compound, space group, system, method, remark, result
Hg1 Te6 Zn5 (010) surface, #8, 13.0 Å film, DFT (r2SCAN), -, mean nearest-neighbour distance 2.630 Å; film thickness (nucleus to nucleus) 11.80 Å; min. internuclear distance 2.591 Å
Bi2 Ge1 Te4, #160, "two-dimensional (2D) nanosheet, 1 layer", rVV10, -, mean nearest-neighbour distance 3.071 Å; vertical height h between the lowest and highest atoms 11.54 Å; cell parameter a 4.381 Å
orthorhombic NiSi (001) surface, #62, 13.8 Å film, DFT-PBEsol, -, mean nearest-neighbour distance 2.261 Å; film thickness (nucleus to nucleus) 12.34 Å; min. internuclear distance 2.226 Å
S1 Sb2 Te2, #160, "two-dimensional (2D) nanosheet, 1 layer", PBE+D3(BJ), -, mean nearest-neighbour distance 2.892 Å; vertical height h between the lowest and highest atoms 7.153 Å; cell parameter a 4.107 Å
C16 Zr2Fe (101) surface, -, 6.3 Å film, DFT (r2SCAN), -, mean nearest-neighbour distance 2.500 Å; film thickness (nucleus to nucleus) 4.652 Å; min. internuclear distance 2.454 Å
β-HgS (110) surface, -, 6.2 Å film, DFT-PBEsol, -, mean nearest-neighbour distance 2.490 Å; film thickness (nucleus to nucleus) 4.458 Å; min. internuclear distance 2.464 Å
rock-salt TiN, Fm-3m, "(110) surface, 6.0 Å film", DFT-PBE, -, mean nearest-neighbour distance 2.011 Å; film thickness (nucleus to nucleus) 4.438 Å; min. internuclear distance 1.979 Å
rock salt LiCl (001) surface, -, 15.4 Å film, DFT-PBEsol, doubtful, mean nearest-neighbour distance 2.505 Å; film thickness (nucleus to nucleus) 12.84 Å; min. internuclear distance 2.439 Å
Pd1 Ru3 (111) surface, #221, 17.5 Å film, DFT-PBEsol, -, mean nearest-neighbour distance 2.628 Å; film thickness (nucleus to nucleus) 15.31 Å; min. internuclear distance 2.566 Å
Al2CO, P-6m2, "(11-20) surface, 8.6 Å film", DFT (LDA), -, mean nearest-neighbour distance 1.920 Å; film thickness (nucleus to nucleus) 7.101 Å; min. internuclear distance 1.870 Å
fluorite-type CoSi2, Fm-3m, "(111) surface, 15.3 Å film", DFT (r2SCAN), -, mean nearest-neighbour distance 2.288 Å; film thickness (nucleus to nucleus) 13.59 Å; min. internuclear distance 2.266 Å
HgZnSeTe, R3m, "(11-20) surface, 6.4 Å film", DFT (LDA), -, mean nearest-neighbour distance 2.503 Å; film thickness (nucleus to nucleus) 4.981 Å; min. internuclear distance 2.390 Å